With DFT-r2SCAN, we obtain for the (111) orthorhombic IrSi surface a surface energy σ of 2.06 J m-2.
Calculations on the (10-11) surface of Y3AlN2 (P63/mmc) with r2SCAN+rVV10 yield a surface energy σ of 1.42 J m-2.
Calculations on the (10$\bar{1}$) monoclinic InNi$_2$Ge surface (P2$_1$/m, monoclinic) (spin polarisation off) with DFT-r2SCAN yield a surface energy σ of 1.19 J m-2.
With DFT-r2SCAN, we obtain for the (103) orthorhombic W$_3$Ti surface (Immm, orthorhombic) a surface energy σ of 3.43 J m-2.
With DFT-PBEsol, we obtain for the (013) o-Ni$_4$B$_3$ surface (spin polarisation off) a surface energy σ of 2.39 J m-2.
With DFT-r2SCAN, we obtain for the (023) monoclinic Mo$_3$Lu$_2$O$_{12}$ surface (C2/c, monoclinic) a surface energy σ of 0.63 J m-2.
With r2SCAN+rVV10, we obtain for the (71$\bar{2}$) monoclinic In$_5$P$_3$Te$_3$ surface (Cm, monoclinic) a surface energy σ of 0.64 J m-2.
With RPBE, we obtain for the (100) tetragonal In$_3$Rh surface (P4$_2$/mnm, tetragonal) a surface energy σ of 0.64 J m-2.
Calculations on the (110) cubic ordered Ta$_{0.25}$Nb$_{0.75}$ surface (Fm$\bar{3}$m, cubic) with DFT-r2SCAN yield a surface energy σ of 2.29 J m-2.
Calculations on the (010) orthorhombic Ag$_2$PdS surface (Cmcm, orthorhombic) with DFT-r2SCAN yield a surface energy σ of 0.72 J m-2.
With r2SCAN+rVV10, we obtain for the (100) cubic PbSr$_4$As$_4$ surface (P$\bar{4}$3n, cubic) (remark: perhaps lowered by a distortion) a surface energy σ of 0.68 J m-2.
With DFT-r2SCAN, we obtain for the (211) orthorhombic Pt$_2$PrSi surface (Pnma, orthorhombic) a surface energy σ of 1.13 J m-2.
With DFT-r2SCAN, we obtain for the (100) surface of ZnZr8N4 (I4/m) a surface energy σ of 1.77 J m-2.
Calculations on hexagonal CsMgBr3(20-21) (P63/mmc, #194) with r2SCAN+rVV10 yield a surface energy σ of 0.27 J m-2.
With DFT-PBEsol, we obtain for the (310) cubic Nb$_3$Sb surface (Pm$\bar{3}$n, cubic) a surface energy σ of 2.33 J m-2.
Calculations on the (11-1) surface of PdSnSe2 (C2/m) with r2SCAN+rVV10 (remark: perhaps lowered by a distortion) yield a surface energy σ of 0.25 J m-2.